We ran DFT-r2SCAN on La₆Ni₆P₁₇ (4 1 1) (I4̄3m, no. 217) (no spin) and found that its surface energy σ is 1.21 J/m^2.
When Ru₅Si₃ (0 3 1) (Pbam, no. 55) is calculated with DFT-r2SCAN, the surface energy σ is 2.34 J/m^2.
When ditungsten trinitride (P6̄2m, no. 189) is calculated with DFT-r2SCAN, the average volume per atom is 11.2 Å³/atom.
When N₁₀Sc₇TaTi₂ (1 2 0) (P1̄, no. 2) is calculated with DFT-r2SCAN, the surface energy σ is 1.43 J/m^2.
We ran r2SCAN+rVV10 on CoNa₉O₁₈Si₆ (R3̄, no. 148) and found that its ρ_calc is 3.16 g/cc, its E_compound − E_competing phases is 44 meV/atom and its cohesive energy (E_coh) is 5.33 eV atom⁻¹.
When molybdenum trioxide (P6₃/m, no. 176) (temperature: 300) is calculated with DFT-HSE06, the lattice thermal conductivity along the c axis at 300 K (BTE, HSE06) is 8.13 W/(m·K).
When Cu₃S₂Tl (C2/m, no. 12) is calculated with AMSET without the carriers' screening of phonons (r2SCAN's bands fitted to HSE06's, with spin-orbit coupling), the hole mobility at 900 K (AMSET) is 3 cm2/V·s, the AMSET-calculated p-type power factor maximized over carrier concentration at 900 K is 6.1 μW/(cm K²), the S (AMSET, p = 10¹⁹ cm⁻³, T = 900 K) is 490 μV K⁻¹, the figure of merit zT at 900 K and optimal hole doping, using an assumed value of κl is 0.44, the second-best-axis μp at 900 K computed with AMSET is 0.0 cm2/V·s and the 1/τ_POP (holes, pure crystal, 900 K) is 572.8 per ps.
When B₈ScV₃ (0001) (P6/mmm, no. 191) is calculated with DFT-r2SCAN, the vacuum work function is 3.51 eV.